According to r2SCAN+rVV10, the reaction [CH3S]* + MoO2Cl2 → Cl* + [CH3S]MoO2Cl at a full inhibitor layer of methanethiol (bound by MeSH + OH* → CH3S* + H2O; 4.5 per nm²) on amorphous Al2O3 with 7.2 OH/nm² (1.11 nm² cell) (remark: an unconfirmed saddle; one patch of a glass that a learned potential made; the slab has a lower form) has a Bader charge on the reacting Al atom in the transition state of 2.56 e, a Bader charge on the reacting S atom in the transition state of -0.47 e, a Bader charge on the reacting Mo atom in the transition state of 2.37 e and a Bader charge on the reacting Cl atom in the transition state of -0.73 e.

At the r2SCAN+rVV10 level, the reaction O-H* + Al(iBu)3 → O-Al(iBu)2* + isobutane (Al(iBu)3 = triisobutylaluminium) on amorphous SiO2 with 4.1 OH per nm² (1.45 nm² cell) (remark: one patch of a glass that a learned potential made; the reference surface relaxed to a lower form; the slab has a lower form) shows a Bader charge on the reacting Al atom in the transition state of 2.41 e and a Bader charge on the reacting C atom in the transition state of -0.66 e.

At the r2SCAN+rVV10 level, the etch step *AlCl2 + HCl(g) → *AlCl2-Cl + H (on 1 N) (HCl splitting its H-Cl bond; once the site has reacted with 2 HCl) on bare AlN(10-10) (0.93 nm² cell) (remark: the reference surface relaxed to a lower form; the saddle covers only a later part of the step; the site starts with other ligands than the equation's; charges from the smooth valence density) shows a Bader charge on the reacting Al in the TS of 2.40 e, a Bader charge on the reacting N in the TS of -2.04 e, a Bader charge on the reacting Cl in the TS of -0.83 e and a Bader charge on the reacting H in the TS of 0.42 e.

According to r2SCAN+rVV10, the ligand transfer F* + TiCl4 → Cl* + TiFCl3, which hands Cl to a top Al atom (originally bonded to 6 F) on α-AlF3(01-12) at its sixfold site (1.92 nm² cell) has a Bader charge on the reacting Al atom in the transition state of 2.65 e, a Bader charge on the reacting F atom in the transition state of -0.64 e, a Bader charge on the reacting Ti atom in the transition state of 2.13 e and a Bader charge on the reacting Cl atom in the transition state of -0.79 e.